zirconium rhodium phosphide ZrRhP (Pnma), free holes / r2SCAN + spin-orbit coupling (remark: The undoped crystal's own electrons and holes change the coefficient by 10 μV/K or more up to 10²¹ per cm³ at 300 K, up to 10²¹ at 600 K and up to 10²¹ at 900 K, and the second set's often at heavier doping and lower temperature too. Those values, of which some even have their sign reversed, hang on the overlap, and on giving electrons and holes the same relaxation time. r2SCAN can close a real gap. HSE06 gives these bands no gap) / Seebeck coefficient at 900 K (doping 1e+18 per cm³): -11 μV/K / Seebeck coefficient at 900 K (doping 1e+19 per cm³): -10 μV/K / Seebeck coefficient at 900 K (doping 1e+20 per cm³): -2 μV/K / Seebeck coefficient at 900 K (doping 1e+21 per cm³): 56 μV/K
ZrSe2 (P21/m), at 300 K / DFT (r2SCAN) / cubic forces at classical thermal displacements percent of harmonic: 16 / four phonon percent of heat carrying phonons scattering: 5 / tunnelling percent of conductivity: 2
scandium cobalt carbide ScCo$_{3}$C (Pm-3m) / DFT (r2SCAN) / mean phonon frequency (Sc): 218 cm-1 / mean phonon frequency (Co): 196 cm-1 / mean phonon frequency (C): 595 cm-1
YScO3 (Pnma) / DFT (r2SCAN) / strongest infrared line: 388 cm-1 / strongest infrared line's intensity: 629 km/mol / total infrared intensity: 5291 km/mol / highest polar longitudinal frequency: 705 cm-1
barium zirconium oxide Ba$_{6}$ZrO$_{8}$ (Fm-3m), negative charge carriers (e⁻) / r2SCAN + spin-orbit coupling / Seebeck coefficient at 300 K (doping 1e+18 per cm³): -453 μV/K / Seebeck coefficient at 300 K (doping 1e+19 per cm³): -260 μV/K / Seebeck coefficient at 300 K (doping 1e+20 per cm³): -113 μV/K / Seebeck coefficient at 300 K (doping 1e+21 per cm³): -57 μV/K
Zr$_{5}$CSb$_{3}$ (P6$_{3}$/mcm) / PBEsol + spin-orbit coupling / plasma energy: 2.2 eV / root mean square Fermi speed: 0.22 ×10⁶ m/s / states of both spins at Fermi level: 0.70 per eV per atom / electron phonon coupling lambda: 0.60 / transport electron phonon coupling: 0.60 / phonon energy below which half of the transport coupling lies: 16 meV
intermetallic Li$_{4}$Ba (P6$_{3}$/mmc) / DFT (r2SCAN) / plasma energy: 2.7 eV / root mean square Fermi speed: 0.38 ×10⁶ m/s / coupling weighted logarithmic mean phonon energy: 12 meV / coupling weighted root mean square phonon energy: 20 meV / lambda times mean square phonon energy: 120 meV² / phonon energy below which half of lambda lies: 17 meV
KInTe2 (I4/mcm) / r2SCAN+rVV10 / vibrational free energy (50 K): 17 meV/atom / vibrational free energy (100 K): 9 meV/atom / vibrational free energy (200 K): -22 meV/atom / vibrational free energy (298 K): -64 meV/atom / vibrational free energy (600 K): -239 meV/atom / vibrational free energy (1000 K): -531 meV/atom
orthorhombic antiperovskite Ba$_{3}$SiO / r2SCAN+rVV10 (remark: without LO-TO splitting) / highest zone-center phonon: 308 cm-1
PdAl (P213), Al 2p core level, reference: aluminium, in space group 225 / DFT (r2SCAN) / binding energy from the Fermi level: 72.57 eV / binding energy shift: -0.13 eV / initial state part of the shift: -0.45 eV / screening part of the shift: 0.31 eV
MgGaF6 (Fm-3m) / DFT (r2SCAN) / rms displacement along one axis at 298 K (Mg): 0.090 Å / rms displacement along one axis at 298 K (Ga): 0.085 Å / rms displacement along one axis at 298 K (F): 0.158 Å
Hg3BeSe4 (I-42m), holes / HSE06 + spin-orbit coupling / Seebeck coefficient at 600 K (doping 1e+18 per cm³): 584 μV/K / Seebeck coefficient at 600 K (doping 1e+19 per cm³): 390 μV/K / Seebeck coefficient at 600 K (doping 1e+20 per cm³): 216 μV/K / Seebeck coefficient at 600 K (doping 1e+21 per cm³): 91 μV/K